DFT results

When an O atom (bonded to 1 In, 1 Ga and 1 Zn at 1.82 to 2.06 Å) in a-InGaZnO4 (defect-free, quenched sample 1) is calculated with r²SCAN (remark: such values missed their lab check; a learned potential made the glass), the ¹⁷O quadrupolar coupling constant C_Q is -4.50 MHz and the quadrupolar asymmetry parameter ηQ is 0.79.
We ran r²SCAN on an O atom (bonded to 1 In, 1 Ga and 1 Zn; to 2 In, 1 Ga and 1 Zn without the defect; 3.72 Å from the defect) at interstitial H (charge -1; as a hydroxyl; nearest metals Zn at 2.5 Å, Ga at 2.5 Å, In at 2.7 Å, Ga at 2.8 Å and Ga at 2.8 Å) in amorphous mixed oxide of indium, gallium and zinc in the atomic proportions 2:2:1 (remark: such values missed their lab check; a learned potential made the glass; metals trap two of the electrons, and in HSE06 such forms are almost never as stable as charge +1) and found that its ¹⁷O quadrupolar coupling constant C_Q is 5.22 MHz and its quadrupolar asymmetry parameter ηQ is 0.24.
When an O atom (bonded to 1 In and 3 Zn; 3.27 Å from the defect) at interstitial H (charge +1; as a hydroxyl; nearest metals Zn at 2.4 Å, Zn at 2.4 Å, In at 2.5 Å, Zn at 2.8 Å and In at 2.9 Å) in amorphous mixed oxide of indium, gallium and zinc in the atomic proportions 5:1:6 is calculated with r²SCAN (remark: such values missed their lab check; a learned potential made the glass), the ¹⁷O quadrupolar coupling constant C_Q is -2.73 MHz and the quadrupolar asymmetry parameter ηQ is 0.76.
When an O atom (bonded to 2 In and 2 Zn at 1.98 to 2.24 Å) in amorphous mixed oxide of indium, gallium and zinc in the atomic proportions 5:1:3 (defect-free, quenched sample 4) is calculated with r²SCAN (remark: such values missed their lab check; a learned potential made the glass; the sign means little, as η is near 1), the ¹⁷O quadrupolar coupling constant C_Q is 1.53 MHz and the quadrupolar asymmetry parameter ηQ is 1.